We ran r2SCAN+rVV10 on the band of the rock of SiH3 bonded to Si (2 modes per cell) at the reacting site after the step Si2H6(g) → Si2H5* + H* (at the two atoms of one dimer (bare Si and bare Si)) on clean Si0.25Ge0.75(001)-2×1 (2.5 nm² supercell) (remark: not checked against measurements; this method's intensities are noisy on Si and Ge, and weak ones by twofold or more; the product may have lower forms) and found that its IIR per cell (E ⊥ surface) is 3.6 km/mol.
When a defect pair of the Fe interstitial and the H interstitial in diamond cubic Si (total magnetic moment 2 μB for q = +1 and 3 μB for q = 0, metastable configuration at q = 0) is calculated with DFT (r2SCAN), the generalized coordinate change ΔQ, charge states +1/0 is 2.27 amu^½ Å and the largest atom displacement on changing charge state, +1/0 is 0.71 Å.
When the loss of one H atom from adsorbed CH₂C(O)CHC(CH₂)O to the Mo(111) surface, leaving CH₂C(O)CHC(CH)O* and H* is calculated with r2SCAN+rVV10//rev-vdW-DF2 (remark: the same calculation in rev-vdW-DF2 missed its lab check), the barrier height from the adsorbed reactant to the transition state is 1.04 eV.
When gaseous Ti(OMe) (name: methoxotitanium) is calculated with B2GP-PLYP-D3(BJ)//ωB97X-D3(BJ) (remark: the doublet is spin-contaminated, so the true gap may differ much; a ground state's spin is unsure), the doublet-state electronic energy with respect to the quartet state is 0.01 eV.
We ran r2SCAN-D4//ωB97X-D3(BJ) on the reactant complex of the gas-phase ligand exchange Ru(EtCp)(dmpd) + Al(CH3)3 → Ru(dmpd)(CH3) + Al(EtCp)(CH3)2 (singlet; dmpd: 2,4-dimethylpentadienyl) (remark: not checked against measurements) and found that its H(298 K) − ΣH(free reactants, 298 K) is -44.8 kJ/mol.
When Co diffusing by the vacancy mechanism in hexagonal Ru (space group No. 194) (substituting for Ru, as a complex with a vacant Ru site) is calculated with RPBE on r2SCAN geometries, the μ(Co) in the lowest-energy state is 0.96 Bohr magnetons.
We ran scalar-relativistic ωB97M-V on an isolated system of one neutral molybdenum atom and one neutral rhodium atom (ΔE = E_pair − ΣE_atom, lowest electronic state identified) (remark: not checked against measurements) and found that its V(r = 0.7 Å) is 916.4 eV, its V(r = 0.8 Å) is 534.8 eV, its V(r = 0.9 Å) is 311.8 eV, its V(r = 1 Å) is 184.9 eV, its V(r = 1.1 Å) is 110.6 eV and its V(r = 1.2 Å) is 65.72 eV.
When the reaction HfF(OH)₂(g) → HfF(OH)(g) + OH(g) is calculated with ωB97M-V//ωB97X-D3(BJ) (remark: not checked against measurements), the 0 K bond dissociation energy is 5.36 eV.
When an In atom (bonded to 6 O; to 5 O without the defect; 3.60 Å from the defect) at an O vacancy (charge +2; the missing O was bonded to 2 In, 1 Ga and 1 Zn; nearest metals Ga at 2.3 Å, In at 2.3 Å, In at 2.5 Å, Zn at 2.7 Å and In at 3.6 Å) in a-In–Ga–Zn–O with cation ratio In:Ga:Zn = 4:1:1 is calculated with DFT (r2SCAN) (remark: not checked against measurements; a learned potential made the glass; includes a lasting rearrangement of the glass; without the cell's charged background, about 0.2 eV higher per unit of positive charge; with the core hole its sign may differ), the initial-state In 1s binding energy relative to the average for indium in the defect-free film is -0.18 eV and the initial-state In 1s core-level shift (CLS) from the same atom's binding energy in the pristine structure is -0.25 eV.
We ran DFT-PBEsol on the band of the Si-H stretch of SiH2 bonded to two O (2 modes per cell) at the reacting site after the step O-SiH3* + H2O → O-SiH2(OH)* + H2 (earlier: SiH3(NiPr2) binds at O-H and loses NiPr2 as HNiPr2) on Q³ α-cristobalite SiO₂(101) surface (4.9 SiOH nm⁻²) (1.6 nm² supercell) (remark: not checked against measurements; the product may have lower forms; rough, from few k-points) and found that its in-plane infrared intensity Ix + Iy per cell is 160 km/mol.
We ran r2SCAN with half a core hole on an O atom (neighbours In at 2.08 Å (which has 6 O), In at 2.13 Å (6 O), In at 2.27 Å (5 O), In at 2.29 Å (6 O)) in am-In₂O₃ (no defects, quench #4, broadening = 1 eV, energy calibrated to expt. ZnO peak) (remark: not checked against measurements; a learned potential made the glass) and found that its O K-edge absorption cross section at the 1st of 2 peaks is 1.31 Mb and its maximum cross-section σ_max of O K-edge absorption peak 2 of 2 is 1.12 Mb.
We ran DFT (r2SCAN) on interstitial W in zinc-blende GaAs (space group F-43m) (in its lowest form at each charge) and found that its relaxation volume in charge state 0 is 7.9 Å³, its rate of change of formation energy with (001) in-plane biaxial tensile strain at charge 0 is -41 meV/% and its strain coefficient of the formation energy for uniaxial stress along [110], tension positive, charge state q = 0 is -20 meV/%.
We ran HSE06 + a hydrogenic model with r2SCAN's band mass on Si on the In site in rhombohedral GaInZnO₄ (space group No. 160) (remark: the host's gap may be too narrow; this method missed its lab check) and found that its (+1/0) defect level above the top of the valence band is 3.01 eV and its (+1/0) defect level below the bottom of the conduction band is 0.03 eV.
When polar orthorhombic (Pca21) Hf0.5Zr0.5O2 with Sr on 3.12% of the cation sites and compensating vacancies on 1.56% of the O sites ((001) film at +1% biaxial strain, one quasi-random Zr16Hf15SrO63 cell) is calculated with r2SCAN+rVV10 (remark: not checked against measurements), the theoretical band-gap energy (counting any defect levels) is 4.00 eV.
When the gas-phase dissociative ionization e⁻ + SiF3(NHtBu) → SiF2(NHtBu) + F⁺ + 2 e⁻ is calculated with r2SCAN-D4//ωB97X-D3(BJ) (remark: not checked against measurements), the thermochemical threshold at 0 K is 24.38 eV.
When the elementary step *Al(N(CH₃)₂) → *Al + *N(CH₃)₂ on the Al termination of Al₃Ta(110) is calculated with r2SCAN+rVV10//rev-vdW-DF2 (remark: this method puts whole depositions too far uphill), the reaction energy relative to isolated adsorbed species, without coadsorbate interactions is -0.33 eV.